Simulation summary

LAK on r²SCAN geometries gives a Zn atom (neighbours O at 1.99, 2.01, 2.01 and 2.05 Å; nearest metal Ga at 2.87 Å; 1.87 Å from the defect) at an O vacancy (charge +1; the missing O was bonded to 1 In, 1 Ga and 1 Zn; nearest metals Ga at 1.7 Å, Zn at 1.9 Å, In at 2.3 Å, Ga at 2.8 Å and Ga at 3.3 Å) in low-density a-InGaZnO$_4$ (ρ = 5.53 g/cm³) (remark: a learned potential made the glass; this form is never the stable one in HSE06) a s-channel spin population in the atom's projector augmented-wave sphere of 0.009 electrons, a p contribution to the atom's net spin in its projector augmented-wave (PAW) sphere of 0.022 electrons and a d-projected spin population within the atomic PAW sphere of 0.023 electrons.